{"formula": "CaTa2O6", "sg": "Pbcn", "case": "(110) facet", "xc": "r2SCAN meta-GGA", "E_surf [J m-2]": 1.11}
{"formula": "Nd3GaO6", "sg": "Cmc21", "case": "(021) facet", "xc": "r2SCAN meta-GGA", "E_surf [J m-2]": 1.30}
{"formula": "Na2Se2", "sg": "P63/mmc", "case": "(10-11) surface", "xc": "r2SCAN meta-GGA", "E_surf [J m-2]": 0.35}
{"formula": "Y2Ni2Sn", "sg": "Immm", "case": "(112) surface, no spin", "xc": "r²SCAN+rVV10", "E_surf [J m-2]": 1.34}